DFT results

[WC] AlGa₃PAs₃ (Pmm2, no. 25), neutral antisite gallium on the phosphorus sublattice, 32-atom supercell, referenced to the pure elements: formation energy E_f = 2.72 eV
[MS-B86bl] SnIn₁₅Rh₄Ca₄ (Amm2, no. 38): average DOS within approximately ±0.4 eV of the Fermi level = 0.237 states/eV per atom
[r2SCAN] Ga₅Co₆Ge (Cmmm, no. 65), (010) face, t_film = 12.1 Å (remark: doubtful): vacuum work function = 4.74 eV
[HSE06] Au₂PdMg₄, thin film exposing the (0001) face, around 15 Å in thickness, indices relative to the ordered structure's axes, outermost Mg exchanged for Al: calculated bandgap energy = 0.00 eV
[LDA] IrCo3Ni2 (P3m1), (11-20) surface, 7.7 Å film: vacuum work function = 4.93 eV
[r²SCAN+SOC] orthorhombic tungsten diphosphide, (100) face, t_film = 7.9 Å: average DOS within approximately ±0.2 eV of the Fermi level = 0.681 states/eV per atom
[rMGGAC] AlMnSi (Pnma, no. 62): calculated widest DOS gap near the Fermi level EF = 0.733 eV, calculated energy separation between the highest filled and lowest empty states = 0.733 eV
[HSE06] AuRhNb₆ (Pm-3, no. 200): average DOS within approximately ±0.4 eV of the Fermi level = 0.753 states/eV per atom
[PBEsol] manganese thiochromite (MnCr₂S₄) (P-1, no. 2): unit cell dimension a = 3.352 Å, lattice parameter b = 5.871 Å, length of lattice vector c = 6.458 Å
[PBEsol+DMFT] Co₂LaBP (I4mm, no. 107), potassium at the lanthanum position, 1 of 5 replaced: largest long-lived d-shell local moment in the paramagnetic state = 0.132 Bohr magnetons, max. d-shell μ_inst = 1.399 Bohr magnetons
[PBEsol] VZr₃HfN₅ (I4mm, no. 107), (110) face, t_film = 9.0 Å (remark: not the ground state): vacuum work function = 2.37 eV
[r2SCAN] Be₂SrP₂ (I4/mmm, no. 139), neutral vacancy on the phosphorus sublattice, 25-atom supercell, referenced to the pure elements: formation energy E_f = 3.56 eV
[HSE06] CrCuBaS₃ (P2₁/m, no. 11): calculated bandgap energy = 1.30 eV
[AM05] Bi₂CaO₆ (P-31m, no. 162): harmonic mean of the directional hole effective masses = 3.640 m0
[r2SCAN] AlIn₇P₂Sb₆ (Pm, no. 6), selenium at the phosphorus position (next to 4 In), 1 of 4 replaced: unit cell dimension a = 8.992 Å, lattice parameter b = 4.538 Å, length of lattice vector c = 12.73 Å, ⟨d⟩ from the doped site to its 4 NNs = 2.815 Å, per-atom volume change ΔV/V0 = 1.675 %
[r2SCAN] AuAg₅Pd₈ (C2/m, no. 12): average DOS within approximately ±0.4 eV of the Fermi level = 0.844 states/eV per atom, energy of mixing ΔE_mix (reference states: Pd₄Au₃ and Pd₄Ag₃, both in space group Immm) = -4.759 meV per atom